Q: What does PBE0-D3(BJ)/SMD//B3LYP-D4 with no outer waters give for the aqueous conversion of [Cu(C2H3O3)(H2O)4]⁺ (octahedral, doublet, ligand bound by 1 alcohol OH and 1 carboxyl O, protonated at coordinated alcohol O) to [Cu(C2H3O3)(H2O)5]⁺ (octahedral, doublet, ligand bound by 1 carboxyl O, protonated at alcohol O) (balanced by liquid water; ligand, in any protonation state: glycolate) (remark: not checked against measurements)?
A: The ΔG⦵ at 25 °C is 0.6 kJ mol⁻¹.

Task: estimate the PBE0-D3(BJ)/SMD//B3LYP-D4 with no outer waters result for the aqueous conversion of [Hf(C2O4)2(H2O)4] (square antiprismatic, singlet, ligand bound by 4 carboxyl O) to [Hf(C2O4)2(H2O)3] (capped trigonal prismatic, singlet, ligand bound by 4 carboxyl O) (balanced by liquid water; ligand, in any protonation state: oxalate) (remark: not checked against measurements).
Answer: ΔG⦵ at 25 °C 0.2 kJ mol⁻¹

Task: estimate the ωB97M-V/SMD//B3LYP-D4 with 12 explicit outer waters and a learned potential's vibrations result for the aqueous conversion of [Cu(HO2)(H2O)4]⁺ (square pyramidal, doublet, ligand bound by 1 O, protonated at O) to [Cu(HO2)(H2O)5]⁺ (octahedral, doublet, ligand bound by 1 O, protonated at O) (balanced by liquid water; ligand, in any protonation state: peroxide) (remark: not checked against measurements; unsure by about 10 kJ/mol).
Answer: ΔG⦵ at 25 °C 7.0 kJ mol⁻¹

Task: estimate the LC-ωPBE-D3(BJ)/SMD//B3LYP-D4 with no outer waters result for the aqueous conversion of [Fe(C6H5O7)(H2O)3]⁻ (octahedral, quintet, ligand bound by 1 alcohol OH and 2 carboxyl O, protonated at coordinated alcohol O) to [Fe(C6H5O7)(H2O)4]⁻ (octahedral, quintet, ligand bound by 2 carboxyl O, protonated at alcohol O) (balanced by liquid water; ligand, in any protonation state: citrate) (remark: not checked against measurements).
Answer: ΔG⦵ at 25 °C 49.5 kJ mol⁻¹

Q: What does ωB97M-V/SMD//B3LYP-D4 with no outer waters give for the aqueous conversion of [Te(C6H5O7)(OH)4]⁻ (octahedral, singlet, ligand bound by 1 alcohol O and 1 carboxyl O, protonated at carboxyl O) to [TeO(C6H5O7)(OH)2]⁻ (octahedral, singlet, ligand bound by 1 alcohol O and 2 carboxyl O, protonated at carboxyl O) (balanced by liquid water; ligand, in any protonation state: citrate) (remark: not checked against measurements)?
A: The ΔG⦵ at 25 °C is -11.1 kJ mol⁻¹.

Q: What does PBE0-D3(BJ)/SMD//B3LYP-D4 with no outer waters give for the aqueous conversion of [CeCl(H2O)7]²⁺ (dodecahedral, doublet) to [CeCl(H2O)8]²⁺ (capped square antiprismatic, doublet) (water gained or lost referenced to the liquid) (remark: not checked against measurements)?
A: The ΔG⦵ at 25 °C is 0.0 kJ mol⁻¹.

Task: estimate the ωB97M-V/SMD//B3LYP-D4 with 12 explicit outer waters and a learned potential's vibrations result for the aqueous conversion of [TiO(H2O)5]²⁺ (octahedral, singlet) to [TiO(H2O)6]²⁺ (pentagonal bipyramidal, singlet) (balanced by liquid water) (remark: not checked against measurements; unsure by about 10 kJ/mol).
Answer: ΔG⦵ at 25 °C 41.0 kJ mol⁻¹

Q: What does ωB97M-V/SMD//B3LYP-D4 with no outer waters give for the aqueous conversion of [Zn(C3H4N2)2(H2O)4]²⁺ (octahedral, singlet, ligand bound by 2 ring N, protonated at ring N ×2) to [Zn(C3H4N2)2(H2O)3]²⁺ (trigonal bipyramidal, singlet, ligand bound by 2 ring N, protonated at ring N ×2) (balanced by liquid water; ligand, in any protonation state: imidazole) (remark: not checked against measurements)?
A: The ΔG⦵ at 25 °C is -3.4 kJ mol⁻¹.

Task: estimate the LC-ωPBE-D3(BJ)/SMD//B3LYP-D4 with no outer waters result for the aqueous conversion of [In(C5HF6O2)(H2O)4]²⁺ (octahedral, singlet, ligand bound by 2 carbonyl O) to [In(C5HF6O2)(H2O)6]²⁺ (square antiprismatic, singlet, ligand bound by 2 carbonyl O) (balanced by liquid water; ligand, in any protonation state: hexafluoroacetylacetonate) (remark: not checked against measurements).
Answer: ΔG⦵ at 25 °C 37.1 kJ mol⁻¹

Q: What does LC-ωPBE-D3(BJ)/SMD//B3LYP-D4 with no outer waters give for the aqueous conversion of [Cu(CHN4)(H2O)4]⁺ (square pyramidal, doublet, ligand bound by 1 ring N) to [Cu(CHN4)(H2O)3]⁺ (square planar, doublet, ligand bound by 1 ring N) (balanced by liquid water; ligand, in any protonation state: tetrazolate) (remark: not checked against measurements)?
A: The ΔG⦵ at 25 °C is 10.2 kJ mol⁻¹.

Task: estimate the r²SCAN-D4/SMD//B3LYP-D4 with no outer waters result for the aqueous conversion of [LaF(OH)(H2O)6]⁺ (distorted dodecahedral, singlet) to [LaF(OH)(H2O)2]⁺ (tetrahedral, singlet) (water gained or lost referenced to the liquid) (remark: not checked against measurements).
Answer: ΔG⦵ at 25 °C 4.1 kJ mol⁻¹

Q: What does PBE0-D3(BJ)/SMD//B3LYP-D4 with no outer waters give for the aqueous conversion of [Y(HO2)(H2O)6]²⁺ (distorted dodecahedral, singlet, ligand bound by 1 O and 1 OH, protonated at coordinated O) to [Y(HO2)(H2O)8]²⁺ (capped square antiprismatic, singlet, ligand bound by 1 O, protonated at O) (balanced by liquid water; ligand, in any protonation state: peroxide) (remark: not checked against measurements)?
A: The ΔG⦵ at 25 °C is 43.5 kJ mol⁻¹.